Calculated properties

We ran r2SCAN meta-GGA on a Ga atom (neighbours O at 1.80, 1.86 and 1.92 Å; H at 1.62 Å; nearest metal Zn at 2.89 Å; 1.6 Å from the defect) at an O vacancy holding two H (charge +2; as one H on metal and a hydroxyl; the missing O was bonded to 1 Ga and 3 Zn; nearest metals Ga at 1.6 Å, Zn at 2.1 Å, Zn at 2.1 Å, Zn at 2.6 Å and In at 3.4 Å) in amorphous indium gallium zinc oxide with an atomic ratio of In:Ga:Zn = 1:3:6 (remark: such values missed their lab check; a learned potential made the glass) and found that its quadrupole coupling C_Q of ⁷¹Ga is -17.7 MHz and its field-gradient asymmetry η is 0.81.
When a Cl atom (bonded to W, and to 3 Mo of the surface) of intact adsorbed WCl5 on Mo(110)-(2×1)-O (θ = 1/2, 3-fold hollow sites) (θ = 0.89 nm⁻²) is calculated with RPBE ΔSCF on r2SCAN+rVV10 geometries (remark: not checked against measurements; partly dissociated, with a bond stretched by over 18%; at best metastable, as a reacted form is lower; may include a change of magnetic state), the core-level Cl 2p3/2 binding-energy shift (relative to Cl bonded to H in gaseous HCl, after adding the adsorbate-free surface's work function) is -3.33 eV.
We ran HSE06 hybrid DFT on N substituting for O near the a-Al<sub>2</sub>O<sub>3</sub>/a-InGaZnO<sub>4</sub> interface (distance from interface 1 into the amorphous InGaZnO<sub>4</sub>: 6.5 Å) (remark: one site in one model; a metastable level; the glass itself may hold the carrier; includes a wider rearrangement of the stack; an unsure charge correction; its depth differs with its charge; this method missed its lab check) and found that its transition level above valence band of amorphous InGaZnO4 (+7/+6) is 2.30 eV.
We ran r2SCAN meta-GGA on a C–P defect pair (C<sub>Si</sub>–P<sub>Si</sub>) in 3C-SiC (space group F-43m) (3C polytype, charge +1, Cs symmetry, local vibrational mode: the 4th highest of 6, mostly of atoms other than the defect's C and P, in a phonon gap) (remark: its lab check passed, but had no case like this) and found that its isotope shift of the harmonic wavenumber (¹³C in place of ¹²C at a C 1.84 Å from the defect's P) is -12.6 cm-1.
When the hydrolytic scission of the Si–O linkage of Si(NH<sub>2</sub>)<sub>2</sub>(OH)-OSiH<sub>3</sub>, a molecular model of silicon oxynitride, facilitated by NH<sub>3</sub> in aqueous medium (with 3 extra explicit water molecules and 1 M etchant, via an associative route) is calculated with LC-ωPBE-D3(BJ)/SMD//B3LYP-D4 (remark: this method missed its lab check), the Gibbs energy of the reactant complex relative to the separated reactants (25 °C) is 22.5 kJ/mol, the Gibbs energy of the first transition state relative to the separated reactants (Si-O forms and H transfer, 25 °C) is 48.8 kJ/mol, the Gibbs energy of the first intermediate relative to the separated reactants (adduct, 25 °C) is 8.9 kJ/mol, the Gibbs energy of the second transition state relative to the separated reactants (H transfer, 25 °C) is 23.2 kJ/mol, the Gibbs energy of the second intermediate relative to the separated reactants (adduct, 25 °C) is -19.1 kJ/mol and the Gibbs energy of the third transition state relative to the separated reactants (2 H transfers, 25 °C) is 24.2 kJ/mol.
When a C atom (in C5H7O2; bonded to O and 2 C; one of 2 alike) of reacted acetylacetone (enol) (split into C5H7O2 (on Si) and H (on Si)) on bare Si(111), with adatoms and rest atoms (2×2) (θ = 0.65 nm⁻²) is calculated with r2SCAN on r2SCAN+rVV10 geometries (remark: the real surface's full reconstruction is left out; other products may be lower; less sure, as electrons probably drifted into a level that the hole pulls down), the Bader charge of C (with the core hole, counting its charge) is -0.50 e and the adsorbate's gain of Bader electrons with the core hole (which overstates the charge transfer) is 0.85.
We ran RPBE//rev-vdW-DF2 on the reaction Ti(CH3)Cl3* → Ti(CH2)Cl3* + H* on Al-terminated γ-TiAl(110) precovered with 8.8 Cl per nm² (1.37 nm² cell) (remark: the surface itself rearranges; the layer rearranges into a lower form than its reference; an adsorbed state may be short-lived; the layer has a lower arrangement that the search missed; counts from the reactant's rearranged layer; the search may have missed a lower arrangement of the layer; may include a further rebuilding of the surface; the layer is metastable; the reactant is unbound in this method, so this means little) and found that its activation barrier from the adsorbed reactant is 2.01 eV.
We ran LAK on r2SCAN geometries on an O atom (bonded to 1 In and 2 Ga at 1.81 to 2.13 Å) in amorphous In-Ga oxide (In:Ga = 3:1) (defect-free, quenched sample 8) (remark: such values missed their lab check; a learned potential made the glass) and found that its quadrupole coupling C_Q of ¹⁷O is 5.77 MHz.
When the Si(CH<sub>3</sub>)<sub>2</sub>-O Si-O bond of the ring Si(CH<sub>3</sub>)<sub>2</sub>O(SiH<sub>2</sub>O)<sub>2</sub> (a low-k organosilicate cluster model) cleaved by HF<sub>2</sub>⁻ in water (with 3 extra explicit water molecules and 1 M etchant, via an associative route) is calculated with PBE0-D3(BJ)/SMD//B3LYP-D4 (remark: this method missed its lab check), the Gibbs energy barrier at 25 °C (largest rise from the reactants or any minimum reached first) is 95.2 kJ/mol and the log10 of the Eyring rate per bond in s⁻¹ (25 °C, 1 mol/L of etchant) is -3.9.
We ran HSE06 hybrid DFT on an In dangling bond (backed by two As and two O) near the interface of Al2O3 on In-terminated InAs(001) (1.0 Å into the InAs from interface 1, the upper cation-terminated (001) face of InAs against Al2O3, total charge 0, reaction: In-H → bare In + H in a nearby bond) (remark: one path at one site in one model; the bonds that change differ from those named; an end point may not be fully relaxed; more than one step, with one saddle converged; the path dips below its start; HSE06 and r2SCAN have different tops; not checked against measurements) and found that its forward barrier is 1.03 eV.
When In-site-doped InP (F-43m) with 3.1×10²⁰ C atoms per cm³ (1.56% of that sublattice) (periodic neutral dopants, r2SCAN+rVV10 lattice of the undoped material, dopant site symmetry 3m, SOC not included) is calculated with r2SCAN meta-GGA (remark: not checked against measurements; another form is close in energy, and other methods may prefer it; other states lie between the host-like edges), the calculated change in the band gap on doping (between the host-like band edges) is -0.182 eV.
We ran PBEsol ΔSCF on r2SCAN+rVV10 geometries on an O atom (bonded to S) of intact adsorbed MeSO3H on clean W(110) (θ = 0.88 nm⁻²) (remark: not checked against measurements; at best metastable, as a reacted form is lower; a charge-transfer final state, so the main line may lie higher) and found that its core-level O 1s binding-energy shift (relative to O bonded to S in gaseous MeSO3H, after adding the adsorbate-free surface's work function) is -1.03 eV.